Simulation summary

## RbI (F-43m)
r2SCAN meta-GGA results
density: 2.47 g/cm³
energy above competing phases: 137 meV/atom
cohesive energy: 2.59 eV/atom
experimental value: RbI (Fm-3m): density = 3.48 g/cm³; RbI (NaCl structure, Fm-3m): cohesive energy = 2.71 eV per atom